HSE06-D3(BJ)//r²SCAN+rVV10 gives the reaction [C6H14Si]H* + RuO4 → [C6H14Si]ORuO2(OH)* at a full inhibitor layer of butyl(dimethylamino)dimethylsilane (bound by SiMe2(nBu)(NMe2) + H* → SiC6H15* + C2H7N; 2.1 per nm²) on a-SiO2 with an OH site density of 4.1 sites/nm² (1.45 nm² cell) (remark: not checked against measurements; its electronic state is in doubt; one patch of a glass that a learned potential made; the slab has a lower form) an ETS − E(separated reactants) of 0.38 eV and an Ea from the adsorbed state of 1.01 eV.
r²SCAN+rVV10 gives the reaction O-H* + Ru(EtCp)2 → O-Ru(EtCp)* + EtCpH (Ru(EtCp)2 = bis(ethylcyclopentadienyl)ruthenium) at a full inhibitor layer of acetic acid (bound by AcOH + OH* → C2H3O2* + H2O; 6.7 per nm²), less one molecule per cell, on amorphous HfO2 with 6.7 OH per nm² (1.19 nm² cell) (remark: not checked against measurements; a surface atom is drawn up, over an unknown barrier; an unconfirmed saddle; one patch of a glass that a learned potential made) an ETS − E(separated reactants) of 1.88 eV, an Ea from the adsorbed state of 2.57 eV and an ETS(inhibited) − ETS(uninhibited), each at its best site of 1.21 eV.
r²SCAN+rVV10 gives the reaction [C4H11N]* + MoCl5 → [C4H11N]·MoCl5 at a full inhibitor layer of butylamine (bound by BuNH2 → C4H11N*; 1.7 per nm²) on a-Si3N4 with 4.3 NH2/nm² and 4.3 NH/nm² (1.16 nm² cell) (remark: not checked against measurements; an unconfirmed saddle; its edge-sharing tetrahedra may be unusually reactive; one patch of a glass that a learned potential made; the slab has a lower form) an ETS − E(separated reactants) of -0.97 eV and an Ea from the adsorbed state of 1.49 eV.
rev-vdW-DF2//r²SCAN+rVV10 gives the reaction Mo(CO)6 → Mo(CO)5* + CO at a full inhibitor layer of benzotriazole (bound by benzotriazole + OH* → C6H4N3* + H2O; 3.6 per nm²), less one molecule per cell, on a-Al2O3 with an OH site density of 7.2 sites/nm² (1.11 nm² cell) (remark: not checked against measurements; one patch of a glass that a learned potential made; the slab has a lower form) an ETS − E(separated reactants) of 0.93 eV, an Ea from the adsorbed state of 1.57 eV, an energy of the adsorbed products relative to the separated reactants of 0.96 eV and a ΔE, separated reactants → separated products of 0.88 eV.
rev-vdW-DF2//r²SCAN+rVV10 predicts that the reaction [C4H10O3P]H* + HfCp(NMe2)3 → [C4H10O3P]Hf(C5H5)(NMe2)2* + HNMe2 (HfCp(NMe2)3 = (cyclopentadienyl)tris(dimethylamido)hafnium) at a full inhibitor layer of butylphosphonic acid (bound by BuPO3H2 → PC4H10O3* + ½ H2; 5.4 per nm²), less one molecule per cell, on bare W(110) surface (1.48 nm² cell) (remark: not checked against measurements; a higher saddle may lie on the way; an unconfirmed saddle; the reference layer relaxed to a lower form) has an ETS − E(separated reactants) of 1.09 eV and an Ea from the adsorbed state of 1.59 eV.
r²SCAN+rVV10 predicts that the reaction [C6H6N]* + Ru(C6H6)(chd) → [C6H6N]Ru(C6H6)* + chd (Ru(C6H6)(chd) = (benzene)(1,3-cyclohexadiene)ruthenium) at a full inhibitor layer of aniline (bound by aniline → C6H6N* + ½ H2; 1.9 per nm²) on bare Ru(0001) surface (1.57 nm² cell) (remark: not checked against measurements; from a constrained structure, not a true saddle; the true top may be higher) has an ETS − E(separated reactants) of 0.57 eV and an Ea from the adsorbed state of 1.63 eV.
rev-vdW-DF2//r²SCAN+rVV10 gives the reaction [C4H9S]* + Mo(cht)(CO)3 → [C4H9S]Mo(cht)(CO)2* + CO (Mo(cht)(CO)3 = tricarbonyl(cycloheptatriene)molybdenum) at a full inhibitor layer of butanethiol (bound by BuSH → C4H9S* + ½ H2; 5.6 per nm²), less one molecule per cell, on clean (100)-oriented TiN surface (1.78 nm² cell) (remark: not checked against measurements; a higher saddle may lie on the way; from a constrained structure, not a true saddle; the reference layer relaxed to a lower form; the true top may be higher) an ETS − E(separated reactants) of 2.75 eV and an Ea from the adsorbed state of 3.25 eV.
optB88-vdW//r²SCAN+rVV10 predicts that the reaction [C4H9S]* + Hf(NO3)4 → NO3* + [C4H9S]Hf(NO3)3 at a full inhibitor layer of butanethiol (bound by BuSH → C4H9S* + ½ H2; 6.1 per nm²) on bare Cu(111) surface (1.48 nm² cell) (remark: not checked against measurements; a surface atom is drawn up, over an unknown barrier; an inhibitor lifts off the surface, over an unknown barrier; includes a rearrangement of the surface; the top may be a constrained point on the way into the layer) has an ETS − E(separated reactants) of 1.60 eV.